DFT results

MgScIrSi (space group F4̄3m, no. 216)
functional: PET-OMat-S (machine-learned potential)
energy of formation: -0.57 eV per atom

HgZn₃Se₃Te (space group P3m1, no. 156)
functional: DFT-PBEsol
energy of formation: -0.45 eV per atom